DFT results

crystal	case	theory	remark	result
N_O + H near the interface of amorphous Al2O3 on amorphous In3GaZn2O8	2.4 Å deep in a-In3GaZn2O8, measured from interface 1	HISS	one site in one model; includes a wider rearrangement of the stack; its depth differs with its charge; the passivant doesn't stay bonded at the defect; not checked against measurements	binding energy (positive if bound) relative to a free H atom (charge +5 before and after) 3.20 eV; binding energy (positive if bound) relative to a free H atom (Fermi level at the VBM of amorphous In3GaZn2O8) 4.73 eV; binding energy (positive if bound) relative to a free H atom (Fermi level at mid-gap of amorphous In3GaZn2O8) 3.20 eV
N vacancy plus H close to the interface between Si3N4 and a polar face of GaN	depth 5.1 Å in a-Si3N4 from interface 1 with the Ga face (0001) of GaN	DFT-HSE06	one site in one model; includes a wider rearrangement of the stack; the passivant doesn't stay bonded at the defect; its rebonding leaves an atom further out short of a bond; its depth differs with its charge; not checked against measurements	binding energy (positive if bound) relative to a free H atom (charge +1 before and after) 3.30 eV; binding energy (positive if bound) relative to a free H atom (charge 0 before and after) 2.81 eV; binding energy (positive if bound) relative to a free H atom (Fermi level at mid-gap of GaN) 3.76 eV; binding energy (positive if bound) relative to a free H atom (Fermi level at the CBM of GaN) 2.70 eV
a Si vacancy with added H near the interface of SiO2 on the polar faces of 4H-SiC	0.7 Å into the 4H-SiC from interface 1, the Si face, (0001), of 4H-SiC against SiO2	DFT-r2SCAN	one site in one model; not checked against measurements	binding energy (positive if bound) relative to a free H atom (charge -2 before and after) 4.24 eV; binding energy (positive if bound) relative to a free H atom (charge -3 before and after) 4.36 eV; binding energy (positive if bound) relative to a free H atom (Fermi level at the CBM of 4H-SiC) 4.36 eV
interface model 2 of SiO2 on Si(001)	Si dangling bond (backed by three Si, a centre of the Pb family) with added H near the interface, z = 1.3 Å into Si, with z = 0 at interface 2	HISS	one site in one model; a lower structure may be missing; the same calculation in HSE06 missed its lab check	binding energy (positive if bound) relative to a free H atom (charge 0 before and after) 3.45 eV; binding energy (positive if bound) relative to a free H atom (Fermi level at the VBM of Si) 3.45 eV; binding energy (positive if bound) relative to a free H atom (Fermi level at mid-gap of Si) 3.45 eV; binding energy (positive if bound) relative to a free H atom (Fermi level at the CBM of Si) 3.12 eV
N on O's site with added H near the interface of amorphous Al2O3 on amorphous InGaZn4O7	2.2 Å into the amorphous InGaZn4O7 from interface 1	DFT-HSE06	one site in one model; includes a wider rearrangement of the stack; the passivant doesn't stay bonded at the defect; its depth differs with its charge; not checked against measurements	binding energy (positive if bound) relative to a free H atom (charge +5 before and after) 3.80 eV; binding energy (positive if bound) relative to a free H atom (charge +2 before and after) 3.19 eV; binding energy (positive if bound) relative to a free H atom (Fermi level at mid-gap of amorphous InGaZn4O7) 3.72 eV
model 2 of the a-HfO2/a-SiO2 interface with a nearby O vacancy and added H	1.0 Å deep in a-HfO2, measured from interface 1	DFT-r2SCAN	one site in one model; a lower structure may be missing; not checked against measurements	binding energy (positive if bound) relative to a free H atom (Fermi level at mid-gap of amorphous HfO2) 3.14 eV
Si vacancy with added H near the interface of pseudomorphic Si0.75Ge0.25 on Si(001)	z = 3.4 Å into Si, with z = 0 at interface 1	DFT-r2SCAN	one site in one model; not checked against measurements	binding energy (positive if bound) relative to a free H atom (charge +1 before and after) 3.09 eV; binding energy (positive if bound) relative to a free H atom (charge -1 before and after) 3.05 eV; binding energy (positive if bound) relative to a free H atom (charge -2 before and after) 2.73 eV; binding energy (positive if bound) relative to a free H atom (Fermi level at mid-gap of Si0.75Ge0.25) 3.08 eV; binding energy (positive if bound) relative to a free H atom (Fermi level at the CBM of Si0.75Ge0.25) 2.88 eV
interfacial N dangling bond backed by two Ga and one Al, with H added, in Si3N4 on the polar faces of Al0.25Ga0.75N	Si3N4/Al0.25Ga0.75N interface 2, nitrogen-polar (000-1) orientation of the Al0.25Ga0.75N, 1.0 Å into the Al0.25Ga0.75N	HISS	one site in one model; the defect moves or rebonds away from this site; a lower structure may be missing; a form with H as a separate proton is probably lower; not checked against measurements	binding energy (positive if bound) relative to a free H atom (Fermi level at the VBM of Al0.25Ga0.75N) 2.01 eV
Sn on Ga's site with added H near the interface of amorphous SiO2 on β-Ga2O3(-201)	2.6 Å into the β-Ga2O3 from interface 1	HISS	one site in one model; its depth differs with its charge; not checked against measurements	binding energy (positive if bound) relative to a free H atom (charge +1 before and after) 1.27 eV
near-interface V_O–H complex for HfO2/SiO2 on Si(001) in model 2	a-SiO2 region, 0.8 Å from interface 1 (top face of Si(001) facing SiO2)	DFT-r2SCAN	one site in one model; the passivant doesn't stay bonded at the defect; its depth differs with its charge; not checked against measurements	binding energy (positive if bound) relative to a free H atom (Fermi level at mid-gap of Si) 1.28 eV; binding energy (positive if bound) relative to a free H atom (Fermi level at the CBM of Si) 1.66 eV
near-interface B–H complex (B on the Si site) in HfO2/Si(001)	top interface HfO2/Si(001), no. 1, 3.1 Å on the Si side	DFT-HSE06	one site in one model; not checked against measurements	binding energy (positive if bound) relative to a free H atom (charge -1 before and after) 1.09 eV
zinc in place of indium plus added hydrogen close to where amorphous Al2O3 meets the (001) surface of bixbyite-phase In2O3	site in bixbyite In2O3, depth 3.9 Å, origin at interface 1	HISS	one site in one model; its depth differs with its charge; not checked against measurements	binding energy (positive if bound) relative to a free H atom (charge 0 before and after) 5.03 eV; binding energy (positive if bound) relative to a free H atom (Fermi level at mid-gap of bixbyite In2O3) 4.67 eV; binding energy (positive if bound) relative to a free H atom (Fermi level at the CBM of bixbyite In2O3) 2.89 eV
As on Ga's site with added H near the interface of Al2O3 on cation-terminated In0.5Ga0.5As(001)	3.1 Å into the In0.5Ga0.5As from interface 1, its upper cation-terminated (001) face against Al2O3	DFT-HSE06	one site in one model; the defect moves or rebonds away from this site; the passivant doesn't stay bonded at the defect; not checked against measurements	binding energy (positive if bound) relative to a free H atom (Fermi level at the CBM of In0.5Ga0.5As) 1.98 eV
Ge_Zn + H near the interface of amorphous HfO2 on amorphous InGaZn4O7	1.7 Å deep in a-InGaZn4O7, measured from interface 1	DFT-HSE06	one site in one model; not checked against measurements	binding energy (positive if bound) relative to a free H atom (Fermi level at the VBM of amorphous InGaZn4O7) 5.35 eV; binding energy (positive if bound) relative to a free H atom (Fermi level at mid-gap of amorphous InGaZn4O7) 4.12 eV; binding energy (positive if bound) relative to a free H atom (Fermi level at the CBM of amorphous InGaZn4O7) 2.88 eV
O DB (two Hf backbonds) + H near the a-HfO2/ML-MoS2 interface	1.2 Å deep in a-HfO2, measured from interface 2	r2SCAN+rVV10	one site in one model; a lower structure may be missing; not checked against measurements	binding energy (positive if bound) relative to a free H atom (charge 0 before and after) 4.88 eV; binding energy (positive if bound) relative to a free H atom (Fermi level at the VBM of monolayer MoS2) 4.88 eV; binding energy (positive if bound) relative to a free H atom (Fermi level at mid-gap of monolayer MoS2) 4.04 eV; binding energy (positive if bound) relative to a free H atom (Fermi level at the CBM of monolayer MoS2) 3.17 eV
near-interface N–H complex (N on the Si site) in Si2N2O/Si(001)	z = 3.9 Å into Si, with z = 0 at interface 1	DFT-r2SCAN	one site in one model; an unsure charge correction; not checked against measurements	binding energy (positive if bound) relative to a free H atom (charge +1 before and after) 5.11 eV; binding energy (positive if bound) relative to a free H atom (Fermi level at the VBM of Si) 4.56 eV; binding energy (positive if bound) relative to a free H atom (Fermi level at mid-gap of Si) 4.18 eV
N_O + H near the interface of amorphous Al2O3 on amorphous InGa3Zn2O8	6.3 Å deep in a-InGa3Zn2O8, measured from interface 1	DFT-HSE06	one site in one model; includes a wider rearrangement of the stack; an unsure charge correction; not checked against measurements	binding energy (positive if bound) relative to a free H atom (charge +3 before and after) 1.75 eV
V_O + H near the Al2O3/GaN(0001) interface	depth 1.1 Å in a-Al2O3 from interface 1 with the Ga face (0001) of GaN	HISS	one site in one model; includes a wider rearrangement of the stack; its depth differs with its charge; not checked against measurements	binding energy (positive if bound) relative to a free H atom (Fermi level at the CBM of GaN) 2.97 eV
an O vacancy with added H near the interface of amorphous HfO2 on amorphous Al2O3	5.0 Å into the amorphous Al2O3 from interface 1	HISS	one site in one model; includes a wider rearrangement of the stack; an unsure charge correction; not checked against measurements	binding energy (positive if bound) relative to a free H atom (charge +1 before and after) 3.56 eV
V_O with added H near the a-Al2O3/a-SiO2 interface	2.6 Å deep in a-Al2O3, measured from interface 1	DFT-HSE06	one site in one model; includes a wider rearrangement of the stack; not checked against measurements	binding energy (positive if bound) relative to a free H atom (charge 0 before and after) 2.48 eV
N_O + H near the interface of amorphous HfO2 on amorphous In2O3	5.5 Å deep in a-In2O3, measured from interface 1	DFT-HSE06	one site in one model; includes a wider rearrangement of the stack; an unsure charge correction; the passivant doesn't stay bonded at the defect; a nearby site is lower; a lower state of another sort isn't counted; not checked against measurements	binding energy (positive if bound) relative to a free H atom (charge +5 before and after) 2.19 eV
W on Ga's site with added H near the interface of amorphous Al2O3 on β-Ga2O3(-201)	0.3 Å into the β-Ga2O3 from interface 1	DFT-r2SCAN	one site in one model; the passivant doesn't stay bonded at the defect; not checked against measurements	binding energy (positive if bound) relative to a free H atom (charge +3 before and after) 2.33 eV; binding energy (positive if bound) relative to a free H atom (charge +2 before and after) 1.60 eV; binding energy (positive if bound) relative to a free H atom (Fermi level at the VBM of β-Ga2O3) 4.23 eV; binding energy (positive if bound) relative to a free H atom (Fermi level at mid-gap of β-Ga2O3) 2.72 eV
V_O with added H near the a-Hf0.5Zr0.5O2/a-SiO2 interface	0.3 Å deep in a-Hf0.5Zr0.5O2, measured from interface 1	DFT-HSE06	one site in one model; not checked against measurements	binding energy (positive if bound) relative to a free H atom (charge +1 before and after) 4.04 eV; binding energy (positive if bound) relative to a free H atom (charge 0 before and after) 1.88 eV
N on O's site with added H near the interface of amorphous SiO2 on amorphous InGaZnO4 (model 2)	1.5 Å into the amorphous InGaZnO4 from interface 1	HISS	one site in one model; includes a wider rearrangement of the stack; a lower state of another sort isn't counted; an unsure charge correction; the passivant doesn't stay bonded at the defect; a nearby site is lower; its depth differs with its charge; not checked against measurements	binding energy (positive if bound) relative to a free H atom (Fermi level at the VBM of amorphous InGaZnO4) 5.63 eV
V_O + H near the SiO2/GaN(1-100) interface	0.7 Å deep in a-SiO2, measured from interface 1	HISS	one site in one model; the passivant doesn't stay bonded at the defect; not checked against measurements	binding energy (positive if bound) relative to a free H atom (Fermi level at the VBM of GaN) 4.57 eV
H-containing As vacancy near the interface of Al2O3 on an Ga-terminated GaAs(001) surface	1.7 Å into the GaAs from interface 1, its upper cation-terminated (001) face against Al2O3	DFT-HSE06	one site in one model; includes a wider rearrangement of the stack; the passivant doesn't stay bonded at the defect; its depth differs with its charge; not checked against measurements	binding energy (positive if bound) relative to a free H atom (charge +3 before and after) 1.51 eV; binding energy (positive if bound) relative to a free H atom (charge +2 before and after) 3.15 eV; binding energy (positive if bound) relative to a free H atom (charge +1 before and after) 2.38 eV; binding energy (positive if bound) relative to a free H atom (charge 0 before and after) 3.10 eV; binding energy (positive if bound) relative to a free H atom (Fermi level at the VBM of GaAs) 2.88 eV; binding energy (positive if bound) relative to a free H atom (Fermi level at mid-gap of GaAs) 2.80 eV
V_O with added H near the a-ZrO2/a-Al2O3 interface	1.8 Å deep in a-ZrO2, measured from interface 1	HISS	one site in one model; a lower structure may be missing; the passivant doesn't stay bonded at the defect; its depth differs with its charge; not checked against measurements	binding energy (positive if bound) relative to a free H atom (charge +2 before and after) 0.42 eV; binding energy (positive if bound) relative to a free H atom (Fermi level at the VBM of amorphous ZrO2) 5.24 eV; binding energy (positive if bound) relative to a free H atom (Fermi level at mid-gap of amorphous ZrO2) 2.31 eV
V_O + H near the HfO2/GaN(0001) interface	depth 0.8 Å in a-HfO2 from interface 1 with the Ga face (0001) of GaN	DFT-r2SCAN	one site in one model; includes a wider rearrangement of the stack; a lower structure may be missing; the passivant doesn't stay bonded at the defect; not checked against measurements	binding energy (positive if bound) relative to a free H atom (charge +2 before and after) 2.49 eV; binding energy (positive if bound) relative to a free H atom (Fermi level at the VBM of GaN) 3.89 eV
O dangling bond (backed by one Ge) with added H near the interface of GeO2 on Ge(110)	1.6 Å deep in a-GeO2, measured from interface 1	HISS	one site in one model; the defect moves or rebonds away from this site; its rebonding leaves an atom further out short of a bond; a lower structure may be missing; not checked against measurements	binding energy (positive if bound) relative to a free H atom (charge 0 before and after) 3.85 eV; binding energy (positive if bound) relative to a free H atom (Fermi level at the VBM of Ge) 3.85 eV; binding energy (positive if bound) relative to a free H atom (Fermi level at mid-gap of Ge) 3.85 eV
near-interface Au–H complex (Au on the Si site) in Si4O5N2/Si(001)	z = 3.4 Å into Si, with z = 0 at interface 1	DFT-r2SCAN	one site in one model; not checked against measurements	binding energy (positive if bound) relative to a free H atom (charge +1 before and after) 2.36 eV; binding energy (positive if bound) relative to a free H atom (charge 0 before and after) 2.44 eV; binding energy (positive if bound) relative to a free H atom (charge -1 before and after) 2.25 eV; binding energy (positive if bound) relative to a free H atom (charge -2 before and after) 2.28 eV; binding energy (positive if bound) relative to a free H atom (Fermi level at the VBM of Si) 2.44 eV; binding energy (positive if bound) relative to a free H atom (Fermi level at mid-gap of Si) 2.40 eV
V_O with added H near the a-HfO2/a-InGaZnO4 interface	1.1 Å deep in a-HfO2, measured from interface 1	DFT-r2SCAN	one site in one model; the defect moves or rebonds away from this site; a lower state of another sort isn't counted; a lower structure may be missing; the passivant doesn't stay bonded at the defect; includes a wider rearrangement of the stack; not checked against measurements	binding energy (positive if bound) relative to a free H atom (Fermi level at the VBM of amorphous InGaZnO4) 4.89 eV; binding energy (positive if bound) relative to a free H atom (Fermi level at mid-gap of amorphous InGaZnO4) 4.14 eV; binding energy (positive if bound) relative to a free H atom (Fermi level at the CBM of amorphous InGaZnO4) 3.38 eV
V_O with added H near the a-La2O3/a-SiO2 interface	3.1 Å deep in a-La2O3, measured from interface 1	DFT-r2SCAN	one site in one model; a lower structure may be missing; the passivant doesn't stay bonded at the defect; includes a wider rearrangement of the stack; not checked against measurements	binding energy (positive if bound) relative to a free H atom (Fermi level at the VBM of amorphous La2O3) 5.01 eV; binding energy (positive if bound) relative to a free H atom (Fermi level at mid-gap of amorphous La2O3) 3.15 eV